Computed values

compound	symmetry	theory	ΔE$_{f}$ [eV atom⁻¹]
ZnInAsTe	I2$_{1}$2$_{1}$2$_{1}$	r²SCAN+rVV10	-0.41
SrGa2Ge2O8	P21/c	hybrid DFT (HSE06)	-2.11
Mg3Ga	Pm-3m	DFT (r2SCAN)	-0.08
Pd$_{7}$Au$_{4}$Cd	P$\bar{1}$	DFT (r2SCAN)	-0.18